DFT results

| compound | symmetry | system | functional | remark | result | experiment |
|---|---|---|---|---|---|---|
| ordered Ba0.5Sr0.5TiO3 | P4/mmm | uniaxial strain ∥ [001]: -1% | r2SCAN+D3(BJ) | doubtful | hole effective mass (harmonic mean over directions) 1.177 m₀ | - |
| MgAl2O4 (magnesium aluminium oxide) | R3m | - | revPBE | - | hole effective mass (harmonic mean over directions) 2.031 m₀ | - |
| ZrSi7C8 | R3m | - | PBE | - | hole effective mass (harmonic mean over directions) 0.908 m₀ | - |
| Pb4SnS3Se2 | I4mm | - | r2SCAN | doubtful: the gap is so narrow that the bands may be inverted | hole effective mass (harmonic mean over directions) 0.189 m₀ | - |
| Cd2ZnF6 (cadmium zinc fluoride) | Immm | - | GLLB-SC | doubtful | hole effective mass (harmonic mean over directions) 2.291 m₀ | - |
| GaAl2PAs2 | P3m1 | -0.75% uniaxial strain along [0001] | r2SCAN | - | hole effective mass (harmonic mean over directions) 0.231 m₀; strain energy per atom 0.571 meV atom⁻¹; uniaxial stress (tension positive) -1.094 GPa | - |
| CsSrBr3 (cesium strontium bromide) | Pnma | (001)-plane biaxial strain: +3% | r2SCAN+D3(BJ) | doubtful | hole effective mass (harmonic mean over directions) 3.323 m₀ | - |
| K2Te (dipotassium telluride) | Fm-3m | under +4.5% shear between [001] and [110] | LDA | doubtful | hole effective mass (harmonic mean over directions) 2.142 m₀ | - |
| 15R-SiC | R3m | - | GFN1-xTB (tight binding) | - | hole effective mass (harmonic mean over directions) 1.011 m₀ | SiC (phase not stated): hole mass 1 m_e (mean value) |
| ordered Sn0.2Si0.8C | R3m | under +0.75% shear between [1-100] and [0001] | PBE | - | hole effective mass (harmonic mean over directions) 0.611 m₀; strain energy per atom 0.257 meV atom⁻¹; shear stress 0.930 GPa | - |
| Sb3AsS3 | R3m | - | rSCAN | - | hole effective mass (harmonic mean over directions) 1.085 m₀ | - |
| CdH2O2 | P-3m1 | +4.5% uniaxial strain along [11-20] | rev-vdW-DF2 | - | hole effective mass (harmonic mean over directions) 1.189 m₀; strain energy per atom 4.617 meV atom⁻¹; uniaxial stress (tension positive) 3.433 GPa | - |